DFT results

diaspore (AlO(OH)) in No. 62, holes by r2SCAN + spin-orbit coupling → 900 K Seebeck coefficient when doped to 1e+18 carriers per cubic centimeter 795 uV/K, 900 K Seebeck coefficient when doped to 1e+19 carriers per cubic centimeter 597 uV/K, 900 K Seebeck coefficient when doped to 1e+20 carriers per cubic centimeter 400 uV/K, 900 K Seebeck coefficient when doped to 1e+21 carriers per cubic centimeter 211 uV/K